Computed values

L12 Fe3Ga; HSE; magnetic moment 1.96 μB/atom
ZnS2C2Se6F6 [R-3]; rev-vdW-DF2; volume 20.1 Å3/atom
Mg2TaO3 [P-3m1]; MN15-L; density of states within about 0.2 eV of the Fermi energy 0.142 states/eV per atom
zirconium disulfide (ZrS2) [P6_3mc], (0001) biaxial strain, ε_∥ = +1%, ε_⊥ = 0; HSE06+D3; theoretical lowest direct bandgap 2.546 eV; orientationally averaged effective hole mass (harmonic average) 0.864 m_e; strain energy E_s 2.121 meV atom⁻¹; average in-plane stress (tensile positive) 1.548 GPa
Ru3GaGe2 [P6/mmm], P6/mmm-type order, 30% pairs of dissimilar atoms; GGA-PBEsol (remark: doubtful: a label or description may not fit the structure that was computed); energy relative to the P6/mmm ordering with 60% unlike pairs 81.94 meV atom⁻¹
Y2Hf3TiRh6 [I4mm]; GGA-PBEsol; ΔE_f -0.82 eV per atom
AgZnPS2O2 [C2]; GGA-PBEsol; orientationally averaged effective hole mass (harmonic average) 0.943 m_e
Rb3SiTe3 [C2/m]; GGA-PBEsol; crystal density 3.966 g/cm^3; ⟨d_NN⟩ 2.965 Å; a 9.833 Å; lattice parameter b 14.07 Å; unit-cell edge length c 9.010 Å; angle between the a and c axes of the conventional cell 116.3 °